FeMn2(CO)14 as a crystalline solid, molecular crystal, space group C2/m, Z = 2 in the primitive cell / PBE0-D4//rev-vdW-DF2 (remark: the same calculation in rev-vdW-DF2 missed its lab check on differences between like compounds; melting and decomposition are ignored; this method overstates metal-organics' vapor pressures, on average over tenfold) / decimal logarithm of the saturated vapour pressure in Pa at 25 °C: -2.2 / decimal logarithm of the saturated vapour pressure in Pa at 75 °C: 0.6 / decimal logarithm of the saturated vapour pressure in Pa at 125 °C: 2.6 / temperature for a sublimation pressure of 1 Torr: 384 K
solid Ga2(tmeda)(Me)6, molecular crystal, space group P21/c, Z = 2 in the primitive cell / r2SCAN-D4//rev-vdW-DF2 (remark: the same calculation in rev-vdW-DF2 missed its lab check on differences between like compounds; melting and decomposition are ignored; this method overstates metal-organics' vapor pressures, on average over tenfold; a very soft mode may overstate the entropy and pressure) / decimal logarithm of the saturated vapour pressure in Pa at 25 °C: -1.1 / decimal logarithm of the saturated vapour pressure in Pa at 50 °C: 0.4
solid Cu(C4H2Cl6N3)2 (C4H2Cl6N3 has SMILES N=C(N=C([NH-])C(Cl)(Cl)Cl)C(Cl)(Cl)Cl), molecular crystal, space group P-1, 1 formula unit per primitive cell / rev-vdW-DF2 (remark: this method missed its lab check on differences between like compounds; melting and decomposition are ignored; this method overstates metal-organics' vapor pressures, on average over tenfold; a very soft mode may overstate the entropy and pressure; this functional's sublimation energies depend on the pseudopotentials) / decimal logarithm of the saturated vapour pressure in Pa at 200 °C: 0.2
solid Fe(C5H3BrI)(C5H5) (C5H3BrI has SMILES Brc1c[cH-]cc1I), molecular crystal, space group P212121, 4 formula units per primitive cell / rev-vdW-DF2 (remark: this method missed its lab check on differences between like compounds; melting and decomposition are ignored; this method overstates metal-organics' vapor pressures, on average over tenfold; this functional's sublimation energies depend on the pseudopotentials) / decimal logarithm of the saturated vapour pressure in Pa at 25 °C: -1.0 / decimal logarithm of the saturated vapour pressure in Pa at 50 °C: 0.3 / decimal logarithm of the saturated vapour pressure in Pa at 100 °C: 2.4 / decimal logarithm of the saturated vapour pressure in Pa at 150 °C: 4.0 / temperature for a sublimation pressure of 1 Torr: 366 K
Os3(CO)10ClH as a crystalline solid, molecular crystal, space group P-1, Z = 2 in the primitive cell / r2SCAN-D4//rev-vdW-DF2 (remark: the same calculation in rev-vdW-DF2 missed its lab check on differences between like compounds; melting and decomposition are ignored; this method overstates metal-organics' vapor pressures, on average over tenfold) / decimal logarithm of the saturated vapour pressure in Pa at 0 °C: -1.2 / decimal logarithm of the saturated vapour pressure in Pa at 25 °C: 0.4 / decimal logarithm of the saturated vapour pressure in Pa at 50 °C: 1.8 / decimal logarithm of the saturated vapour pressure in Pa at 100 °C: 4.0 / temperature for a sublimation pressure of 1 Torr: 330 K
solid B3N9Cl6 (SMILES N#[N+]N1[B-](Cl)(Cl)N([N+]#N)[B-](Cl)(Cl)N([N+]#N)[B-]1(Cl)Cl), molecular crystal, space group P21/c, 4 formula units per primitive cell / r2SCAN-D4//rev-vdW-DF2 (remark: the same calculation in rev-vdW-DF2 missed its lab check on differences between like compounds; melting and decomposition are ignored; a very soft mode may overstate the entropy and pressure) / decimal logarithm of the saturated vapour pressure in Pa at 0 °C: 1.2 / decimal logarithm of the saturated vapour pressure in Pa at 25 °C: 2.6 / decimal logarithm of the saturated vapour pressure in Pa at 50 °C: 3.7 / decimal logarithm of the saturated vapour pressure in Pa at 100 °C: 5.6 / temperature for a sublimation pressure of 1 Torr: 289 K
solid Sc(thd)3, type: molecular crystal, space group: C2/c, Z (primitive): 4, model: ordered (actual crystal disordered) / r2SCAN+rVV10//rev-vdW-DF2 (remark: the same calculation in rev-vdW-DF2 missed its lab check on differences between like compounds; melting and decomposition are ignored) / decimal logarithm of the saturated vapour pressure in Pa at 25 °C: -7.4 / decimal logarithm of the saturated vapour pressure in Pa at 125 °C: -0.4 / decimal logarithm of the saturated vapour pressure in Pa at 175 °C: 1.9 / decimal logarithm of the saturated vapour pressure in Pa at 225 °C: 3.7 / temperature for a sublimation pressure of 1 Torr: 454 K
solid Cr(C11H10)(CO)3 (C11H10 has SMILES C1=CC2CC1c1ccccc12), molecular crystal (Pna21, 4 f.u. per primitive cell) / r2SCAN-D4//rev-vdW-DF2 (remark: the same calculation in rev-vdW-DF2 missed its lab check on differences between like compounds; melting and decomposition are ignored; this method overstates metal-organics' vapor pressures, on average over tenfold) / decimal logarithm of the saturated vapour pressure in Pa at 25 °C: -2.1 / decimal logarithm of the saturated vapour pressure in Pa at 75 °C: 0.5 / decimal logarithm of the saturated vapour pressure in Pa at 125 °C: 2.5 / decimal logarithm of the saturated vapour pressure in Pa at 175 °C: 4.0 / temperature for a sublimation pressure of 1 Torr: 388 K